Simulation summary

[MACE-MPA-0 (machine-learned potential)] Sc3Ir2Ag3 (P-62m): stiffness matrix element C44 = 37.10 GPa, ν (Hill average) = 0.323, aggregate compressional wave velocity V_P = 3.869 km s⁻¹, transverse elastic wave velocity in the polycrystal = 1.980 km s⁻¹, elastic Debye temperature θ_D = 248.9 K
[PET-OMat-S (machine-learned potential)] Fe3Co4Ga (P4/mmm): stiffness matrix element C44 = 128.4 GPa, ν (Hill average) = 0.300, aggregate compressional wave velocity V_P = 5.916 km s⁻¹, transverse elastic wave velocity in the polycrystal = 3.160 km s⁻¹, elastic Debye temperature θ_D = 463.5 K